- CoCu2SiS4 [Pc, no. 7]: PBEsol (remark: not the ground state) polycrystalline shear modulus in the Voigt-Reuss-Hill approximation 37.47 GPa, modulus of elasticity (Hill average) 99.09 GPa, maximum local spin moment 1.988 μ_B, ν_VRH 0.322, speed of sound (longitudinal, polycrystalline) 5.839 km/s, v_t (polycrystal) 2.991 km/s
- HgPbCd2STe3 [Pm, no. 6]: PET-OMAD-S (machine-learned potential) polycrystalline shear modulus in the Voigt-Reuss-Hill approximation 6.54 GPa, modulus of elasticity (Hill average) 18.59 GPa, ω_max(Γ) of the simulation cell 257.9 cm-1, ν_VRH 0.421, speed of sound (longitudinal, polycrystalline) 2.756 km/s, v_t (polycrystal) 1.018 km/s
- TiGe3N4O2 [P1, no. 1]: PBEsol polycrystalline shear modulus in the Voigt-Reuss-Hill approximation 47.22 GPa, modulus of elasticity (Hill average) 116.8 GPa, ω_max(Γ) of the simulation cell 878.0 cm-1, mixing energy relative to Ge2N2O and Ti2N2O in the Cmc21 structure 26.43 meV atom⁻¹, ν_VRH 0.237, speed of sound (longitudinal, polycrystalline) 5.842 km/s
- tantalum niobium boride Ta2NbB4 [Immm, no. 71]: SevenNet-l3i5 (machine-learned potential) polycrystalline shear modulus in the Voigt-Reuss-Hill approximation 151.3 GPa, modulus of elasticity (Hill average) 384.4 GPa, ν_VRH 0.270, speed of sound (longitudinal, polycrystalline) 6.529 km/s, v_t (polycrystal) 3.663 km/s, Debye temperature derived from elastic moduli 554.7 K